Simulation summary

| Compound | Space group | Case | Method | Remark | Result |
|---|---|---|---|---|---|
| rhombohedral In6Ag7 | R-3m, rhombohedral | neutral missing Ag atom (6-fold site), 26-atom supercell | DFT (r2SCAN) | doubtful | average DOS within approximately ±0.4 eV of the Fermi level 0.357 states/eV per atom |
| rhombohedral NiHg2TeO6 | R-3, rhombohedral | - | DFT (PBEsol) | not the ground state | average DOS within approximately ±0.4 eV of the Fermi level 0.276 states/eV per atom; spin polarisation near the Fermi level -58.46 %; maximum site-projected spin moment 1.552 Bohr magnetons |
| triclinic TiNb2Ta3C6 | P-1, triclinic | - | hybrid DFT (HSE06) | - | average DOS within approximately ±0.4 eV of the Fermi level 0.277 states/eV per atom |
| orthorhombic CoHfSi | Pnma, orthorhombic | - | DFT (r2SCAN) | - | average DOS within approximately ±0.4 eV of the Fermi level 0.639 states/eV per atom |
| PdTe2 | P-3m1 | - | HISS | - | average DOS within approximately ±0.4 eV of the Fermi level 0.370 states/eV per atom |
| YGa6 | P4/nbm | neutral Ga vacancy (3-fold site), 28-atom cell | DFT (LDA) | - | average DOS within approximately ±0.4 eV of the Fermi level 0.280 states/eV per atom |
| Ca4Sn2N | I41/amd | - | DFT (LDA) | - | average DOS within approximately ±0.4 eV of the Fermi level 0.484 states/eV per atom |
| tetragonal Cu3Ti5 | P4/mmm, tetragonal | neutral missing Cu atom (site 1 of 2), 32-atom supercell | MS-B86bl | - | average DOS within approximately ±0.4 eV of the Fermi level 0.933 states/eV per atom |
| rhombohedral Cu3Ag2Pd6 | R-3m, rhombohedral | Pt on the Pd site (next to 6 Cu and 6 Pd), 16.7% Pt doping | DFT (PBEsol) | - | average DOS within approximately ±0.4 eV of the Fermi level 0.758 states/eV per atom |
| triclinic LaBa3O4 | P-1, triclinic | - | DFT (r2SCAN) | - | average DOS within approximately ±0.4 eV of the Fermi level 0.236 states/eV per atom |
| monoclinic CuYMg | C2/m, monoclinic | Sn on the Mg site, substituted fraction x = 1/12 | AM05 | - | average DOS within approximately ±0.4 eV of the Fermi level 0.755 states/eV per atom |
| TaW2S4Se2 | - | sheet | DFT (PBEsol) | - | average DOS within approximately ±0.4 eV of the Fermi level 0.340 states/eV per atom |
| trigonal SnGeSi | P-3m1, trigonal | neutral Si on the Sn site, 24-atom supercell | HSEsol | - | average DOS within approximately ±0.4 eV of the Fermi level 0.132 states/eV per atom |
| In2BiSe4 | Imma | Pb substituting for In (6-fold site), 1 in 8 | OFR2 | - | average DOS within approximately ±0.4 eV of the Fermi level 0.200 states/eV per atom |
| tetragonal Ta2Se | P4/nmm, tetragonal | Zr on the Ta site (14-fold site), substituted fraction x = 1/16 | vdW-DF-cx | - | average DOS within approximately ±0.4 eV of the Fermi level 0.562 states/eV per atom |
| hexagonal MoHfN2 | P-6m2, hexagonal | W on the Hf site, 25% W doping | optB88-vdW | - | average DOS within approximately ±0.4 eV of the Fermi level 0.450 states/eV per atom |